- BiSb3Se3Te3(010) surface (#8), 4.2 Å film: GGA-PBE electron affinity 3.5 eV
- ZrSiSe (#129): SCAN calculated band gap Eg 0.0 eV
- Al2Ba3Si2(100) surface (#71), 10.6 Å film: PBE+D3(BJ) (remark: doubtful: it includes the strain energy of another functional's geometry) E_surf 1.0 J/m^2
- YNi2 (Fd-3m), Co substituting for Ni, 1 in 16: GGA-PBE ΔE_sub 0.5 eV
- HfSiO4 (#65), Cl dopant on an O site (next to 2 Si), 25% Cl: WC calculated energy gap between occupied and unoccupied states 0.000 eV
- ordered Cs0.5Rb0.5H (#123): GGA-PBEsol cell volume per atom 29 A^3/atom
- ordered Ga0.5Al0.5As0.5Sb0.5(11-20) surface (#156), 8.5 Å film: GGA-PBE E_surf 0.4 J/m^2
- ordered W0.5Mo0.5Te2, Ta dopant on a Mo site in a sheet, 1 in 6: r2SCAN meta-GGA electron work function 4.7 eV